Task: estimate the r2SCAN result for Ni$_{5}$Co (space group P4/mmm).
Answer: cell parameter a 2.453 Å, c-axis lattice parameter 10.52 Å, crystallographic density D$_{x}$ 9.244 g/cm3, mean nearest-neighbour distance 2.453 Å, minimum first-shell distance around Ni 2.453 Å and longest Ni bond length in the first coordination shell 2.474 Å

Task: estimate the PET-OMAD-S (machine-learned potential) result for GaAl4N5 (space group Imm2).
Answer: B$_{0}$ 192 GPa

Q: What does PBEsol give for CdCs$_{2}$GeCl$_{6}$ (space group Fm$\bar{3}$m)?
A: The average electron effective mass is 0.30 m_e.

Q: What does SevenNet-l3i5 (machine-learned potential) give for BiY$_{2}$O$_{2}$ (space group I4/mmm) (+1.2% biaxial strain in the (100) plane)?
A: The minimum optical phonon frequency ω$_{min}$ at the Γ point (imaginary modes negative) is 55.00 1/cm.